Crystal & Symmetry & Case & Theory & Remark & Migration volume (positive if pressure raises the barrier) [Å3] & Slope of migration energy vs. tensile biaxial strain in the (001) plane [meV/%] & Lowest (signed) strain coefficient of the migration energy among orientations, under uniaxial tension along [100] [meV/%] & Highest change in migration barrier per unit tensile strain over all orientations, uniaxial stress along [100] [meV/%] \\
\hline
wurtzite AlN & P63mc & Ru migration by the interstitial mechanism, path: the lowest for long-range travel within one plane, charge +2 & DFT (r2SCAN) & a rival form or path lies close; not checked against measurements & 6.7 & 13 & -15 & 35 \\